Simulation summary

r2SCAN+rVV10//rev-vdW-DF2 run on H-transfer step from adsorbed CH3C(CH3)N to the Mo(321) surface, CH3C(CH3)N* → CH3C(CH2)N* + H* (remark: not checked against measurements) finished: reaction energy relative to isolated adsorbed species, without coadsorbate interactions = -0.88 eV
rev-vdW-DF2 run on conversion of surface-bound Zn(C2H5) and RuF5 into surface-bound Zn(C2H5)F and RuF4 on Ru(0001) (remark: this method puts whole depositions too far uphill) finished: reaction energy relative to isolated adsorbed species, without coadsorbate interactions = -0.30 eV